First-principles data

Within PBEsol, orthorhombic Ti-Ta-Al compound TiTaAl₂ (No. 47) (pressurized to 6 GPa) is found to have a DOS within ~0.2 eV of E_F of 0.633 states/eV per atom and a Fermi-surface average of v_F of 4.205 10⁵ m/s.